1. Ca5Co2N6 (space group C2/c): DFT (r2SCAN) average partial charge on calcium by Bader partitioning 1.46 e, average partial charge on cobalt by Bader partitioning 1.10 e, average partial charge on nitrogen by Bader partitioning -1.58 e
2. FeRh5 (space group C2/m): DFT (r2SCAN) average partial charge on iron by Bader partitioning 0.71 e, average partial charge on rhodium by Bader partitioning -0.14 e
3. Hg3O2Cl2 (space group P2_1/c): DFT (r2SCAN) average partial charge on mercury by Bader partitioning 1.02 e, average partial charge on oxygen by Bader partitioning -0.95 e, average partial charge on chlorine by Bader partitioning -0.58 e
4. Y2RuSi (space group P21/m): DFT (r2SCAN) average partial charge on yttrium by Bader partitioning 1.55 e, average partial charge on ruthenium by Bader partitioning -1.97 e, average partial charge on silicon by Bader partitioning -1.12 e
5. TiPt3Al (space group C2/c): DFT (r2SCAN) average partial charge on titanium by Bader partitioning 1.62 e, average partial charge on platinum by Bader partitioning -1.22 e, average partial charge on aluminum by Bader partitioning 2.03 e
6. NaCaRuCl6 (space group P-31c): r2SCAN+rVV10 average partial charge on sodium by Bader partitioning 0.89 e, average partial charge on calcium by Bader partitioning 1.60 e, average partial charge on ruthenium by Bader partitioning 1.23 e, average partial charge on chlorine by Bader partitioning -0.62 e
7. CaAu2Ga2 (space group P4/nmm): DFT (r2SCAN) average partial charge on calcium by Bader partitioning 1.47 e, average partial charge on gold by Bader partitioning -1.10 e, average partial charge on gallium by Bader partitioning 0.37 e
8. Sc3Hf4TaN8 (space group R-3m): DFT (r2SCAN) average partial charge on scandium by Bader partitioning 1.76 e, average partial charge on hafnium by Bader partitioning 2.12 e, average partial charge on tantalum by Bader partitioning 1.92 e, average partial charge on nitrogen by Bader partitioning -1.96 e
9. Ce2SiO4Se (space group Pbcm): r2SCAN+U average partial charge on cerium by Bader partitioning 2.13 e, average partial charge on silicon by Bader partitioning 3.30 e, average partial charge on oxygen by Bader partitioning -1.57 e, average partial charge on selenium by Bader partitioning -1.25 e
10. ordered BaRh2Sb1.5As0.5 (space group P-4m2): DFT (r2SCAN) average partial charge on barium by Bader partitioning 1.26 e, average partial charge on rhodium by Bader partitioning -0.60 e, average partial charge on antimony by Bader partitioning 0.06 e, average partial charge on arsenic by Bader partitioning -0.32 e
11. YZrNi10 (space group Pmmm): DFT (r2SCAN) average partial charge on yttrium by Bader partitioning 1.73 e, average partial charge on zirconium by Bader partitioning 1.77 e, average partial charge on nickel by Bader partitioning -0.35 e
12. La2MgPt3Ga4 (space group P-4m2): DFT (r2SCAN) average partial charge on lanthanum by Bader partitioning 1.61 e, average partial charge on magnesium by Bader partitioning 1.51 e, average partial charge on platinum by Bader partitioning -1.57 e, average partial charge on gallium by Bader partitioning 0.00 e
13. Rh3PtZn4 (space group P4/mmm): DFT (r2SCAN) average partial charge on rhodium by Bader partitioning -0.47 e, average partial charge on platinum by Bader partitioning -0.67 e, average partial charge on zinc by Bader partitioning 0.52 e
14. SrAg2AsS4 (space group I222): DFT (r2SCAN) average partial charge on silver by Bader partitioning 0.39 e, average partial charge on strontium by Bader partitioning 1.60 e, average partial charge on arsenic by Bader partitioning 0.94 e, average partial charge on sulfur by Bader partitioning -0.83 e
15. CsKPdH2 (space group I4mm): DFT (r2SCAN) average partial charge on cesium by Bader partitioning 0.73 e, average partial charge on potassium by Bader partitioning 0.79 e, average partial charge on palladium by Bader partitioning -0.53 e, average partial charge on hydrogen by Bader partitioning -0.49 e
16. C11H12ClF3N2O2RuS (space group P-1): r2SCAN+rVV10 average partial charge on chlorine by Bader partitioning -0.60 e, average partial charge on fluorine by Bader partitioning -0.68 e
17. ZrRh5In2 (space group I4/mmm): DFT (r2SCAN) average partial charge on zirconium by Bader partitioning 1.78 e, average partial charge on rhodium by Bader partitioning -0.60 e, average partial charge on indium by Bader partitioning 0.61 e
18. Na2Ni2ZrS4 (space group P-1): DFT (r2SCAN) average partial charge on sodium by Bader partitioning 0.87 e, average partial charge on nickel by Bader partitioning 0.42 e, average partial charge on zirconium by Bader partitioning 2.10 e, average partial charge on sulfur by Bader partitioning -1.17 e
19. Ti3RhPdIn3 (space group P-6): DFT (r2SCAN) average partial charge on titanium by Bader partitioning 1.34 e, average partial charge on rhodium by Bader partitioning -1.65 e, average partial charge on palladium by Bader partitioning -1.36 e, average partial charge on indium by Bader partitioning -0.34 e
20. Cs2PtBr4Cl2 (space group I4/mmm): r2SCAN+rVV10 average partial charge on cesium by Bader partitioning 0.85 e, average partial charge on platinum by Bader partitioning 0.81 e, average partial charge on bromine by Bader partitioning -0.38 e, average partial charge on chlorine by Bader partitioning -0.49 e
21. YCo2Ga2 (space group P4/nmm): DFT (r2SCAN) average partial charge on yttrium by Bader partitioning 1.75 e, average partial charge on cobalt by Bader partitioning -0.63 e, average partial charge on gallium by Bader partitioning -0.25 e
22. FrReBr6 (space group C2/c): r2SCAN+rVV10 average partial charge on francium by Bader partitioning 0.86 e, average partial charge on rhenium by Bader partitioning 1.57 e, average partial charge on bromine by Bader partitioning -0.41 e
23. caesium perbromate (space group I4_1/amd): DFT (r2SCAN) average partial charge on cesium by Bader partitioning 0.94 e, average partial charge on bromine by Bader partitioning 2.81 e, average partial charge on oxygen by Bader partitioning -0.94 e
24. orthorhombic Ag2SO4 (space group Fddd): DFT (r2SCAN) average partial charge on silver by Bader partitioning 0.75 e, average partial charge on sulfur by Bader partitioning 4.03 e, average partial charge on oxygen by Bader partitioning -1.38 e